Simulation summary

In2YEu (P4/mmm, tetragonal)
functional: r2SCAN
mean Bader basin volume (Eu): 22.8 Å³
mean Bader basin volume (Y): 18.7 Å³
mean Bader basin volume (In): 35.9 Å³

In2TlKBr4 (P2/m, monoclinic)
functional: r2SCAN+rVV10
mean Bader basin volume (K): 21.8 Å³
mean Bader basin volume (Tl): 32.9 Å³
mean Bader basin volume (In): 31.9 Å³
mean Bader basin volume (Br): 41.3 Å³